First-principles data

monoclinic YScW2C3 [Cm, #8] was studied in r²SCAN, where its 4d-projected local density of states at the Fermi level per eV per yttrium atom equals 0.27, its 3d-projected local density of states at the Fermi level per eV per scandium atom equals 0.26, its 5d-projected local density of states at the Fermi level per eV per tungsten atom equals 0.37 and its 2p-projected local density of states at the Fermi level per eV per carbon atom equals 0.079.

hexagonal TaCo [P63/mmc, #194] was studied in r²SCAN, where its 5d-projected local density of states at the Fermi level per eV per tantalum atom equals 0.68 and its 3d-projected local density of states at the Fermi level per eV per cobalt atom equals 0.78.

tetragonal BaZn12 [I4/mmm, #139] was studied in r²SCAN, where its 5d-projected local density of states at the Fermi level per eV per barium atom equals 0.73 and its 3d-projected local density of states at the Fermi level per eV per zinc atom equals 0.006.

tetragonal La2MgPd3Al4 [P-4m2, #115] was studied in r²SCAN, where its 5d-projected local density of states at the Fermi level per eV per lanthanum atom equals 1.13, its 4f-projected local density of states at the Fermi level per eV per lanthanum atom equals 0.092, its 4d-projected local density of states at the Fermi level per eV per palladium atom equals 0.23 and its 3p-projected local density of states at the Fermi level per eV per aluminum atom equals 0.86.

Within r²SCAN, orthorhombic Zr4V3WFe4 [Amm2, #38] is found to have a 4d-projected local density of states at the Fermi level per eV per zirconium atom of 0.64, a 3d-projected local density of states at the Fermi level per eV per vanadium atom of 0.85, a 5d-projected local density of states at the Fermi level per eV per tungsten atom of 0.41 and a 3d-projected local density of states at the Fermi level per eV per iron atom of 0.46.

tetragonal MgMoNi6 [P4/mmm, #123] was studied in r²SCAN, where its 4d-projected local density of states at the Fermi level per eV per molybdenum atom equals 0.68 and its 3d-projected local density of states at the Fermi level per eV per nickel atom equals 0.17.

Within r²SCAN, orthorhombic La4NiPd3 [Pmm2, #25] is found to have a 5d-projected local density of states at the Fermi level per eV per lanthanum atom of 0.87, a 4f-projected local density of states at the Fermi level per eV per lanthanum atom of 0.085, a 3d-projected local density of states at the Fermi level per eV per nickel atom of 0.26 and a 4d-projected local density of states at the Fermi level per eV per palladium atom of 0.097.

Within r²SCAN, tetragonal Pt9In2Bi [P4/mmm, #123] is found to have a 5d-projected local density of states at the Fermi level per eV per platinum atom of 0.60, a 5s-projected local density of states at the Fermi level per eV per indium atom of 0.060, a 5p-projected local density of states at the Fermi level per eV per indium atom of 0.035, a 6s-projected local density of states at the Fermi level per eV per bismuth atom of 0.002 and a 6p-projected local density of states at the Fermi level per eV per bismuth atom of 0.060.

tetragonal NbPt6Zn [P4/mmm, #123] was studied in r²SCAN, where its 4d-projected local density of states at the Fermi level per eV per niobium atom equals 0.34, its 5d-projected local density of states at the Fermi level per eV per platinum atom equals 0.54 and its 3d-projected local density of states at the Fermi level per eV per zinc atom equals 0.004.

Within r²SCAN, tetragonal CaLa3Zn4 [P4/mmm, #123] is found to have a 3d-projected local density of states at the Fermi level per eV per calcium atom of 0.42, a 5d-projected local density of states at the Fermi level per eV per lanthanum atom of 1.08, a 4f-projected local density of states at the Fermi level per eV per lanthanum atom of 0.12 and a 3d-projected local density of states at the Fermi level per eV per zinc atom of 0.012.

Within r²SCAN, tetragonal La2Pd2Sn [P4/mbm, #127] is found to have a 5d-projected local density of states at the Fermi level per eV per lanthanum atom of 0.64, a 4f-projected local density of states at the Fermi level per eV per lanthanum atom of 0.084, a 4d-projected local density of states at the Fermi level per eV per palladium atom of 0.11, a 5s-projected local density of states at the Fermi level per eV per tin atom of 0.031 and a 5p-projected local density of states at the Fermi level per eV per tin atom of 0.42.

rhombohedral ScW2Fe9 [R-3m, #166] was studied in r²SCAN, where its 3d-projected local density of states at the Fermi level per eV per scandium atom equals 0.20, its 5d-projected local density of states at the Fermi level per eV per tungsten atom equals 0.96 and its 3d-projected local density of states at the Fermi level per eV per iron atom equals 0.39.